Computed values

Formula  Space group  Theory  Remark  Enthalpy of formation [eV atom⁻¹]
Ti2Mo  I4/mmm  TM  doubtful: it includes the strain energy of another functional's geometry  -0.04